DFT results

[r²SCAN] asymmetric 70.5° tilt grain boundary about [110], (0 0 1)/(-2 2 1) in bcc Mo: interface excess volume per area = 0.15 Å, shortest Mo-Mo contact = 2.46 Å
[r²SCAN] asymmetric 52.2° grain boundary (3 -4 0)/(2 -11 10) (Σ75) in fluorite CoSi2: interface excess volume per area = 0.14 Å, shortest Si-Si contact = 2.30 Å, shortest Si–Co interatomic distance = 2.17 Å, shortest Co-Co contact = 2.44 Å
[r²SCAN] the asymmetric 72° grain boundary (13 -9 -4 1)/(-12 5 7 9) in hcp Ru: interface excess volume per area = 0.28 Å, shortest Ru-Ru contact = 2.37 Å
[r²SCAN] the asymmetric 44.4° grain boundary (1 -11 5)/(-1 -1 1) (Σ21) in CsCl-type RuAl: interface excess volume per area = 0.34 Å, shortest Al-Al contact = 2.55 Å, shortest Al–Ru interatomic distance = 2.32 Å, shortest Ru-Ru contact = 2.43 Å
[r²SCAN] asymmetric 27.8° grain boundary (2 -8 7)/(-10 4 1) (Σ13) in fcc Cu: interface excess volume per area = 0.16 Å, shortest Cu-Cu contact = 2.30 Å
[r²SCAN] asymmetric 33-degree grain boundary with boundary planes (7̄ 7 2̄) and (5̄ 5 6̄) in theta-phase CuAl₂ (remark: may depend on the cell's size): interface excess volume per area = 0.15 Å, shortest Al-Al contact = 2.60 Å, shortest Al–Cu interatomic distance = 2.37 Å, shortest Cu-Cu contact = 2.38 Å
[r²SCAN] the extrinsic stacking fault on (1 1 1) with displacement vector 1/6[1 1 -2] on each of two planes in fcc Ir: interface excess volume per area = 0.01 Å, shortest Ir-Ir contact = 2.71 Å
[r²SCAN] the asymmetric 60° grain boundary (-9 3 4)/(-5 -1 20) in C11b MoSi2 (remark: a lower structure may exist): interface excess volume per area = 0.30 Å, shortest Si-Si contact = 2.27 Å, shortest Si–Mo interatomic distance = 2.43 Å, shortest Mo-Mo contact = 2.59 Å